Calculated properties

DFT (PBEsol) gives triclinic Bi2TeS3 (space group #1) (remark: doubtful) a static dielectric constant ε0 of 41.3.
DFT (PBEsol) predicts that cubic Au3VTe4 (space group #215) (remark: doubtful) has a static dielectric constant ε0 of 15.8.
r²SCAN+D4 gives LiBaOH (space group P4/nmm) a static dielectric constant ε0 of 19.6.
r2SCAN meta-GGA gives rhombohedral Rb3WO3F3 (space group #146) a static dielectric constant ε0 of 7.1.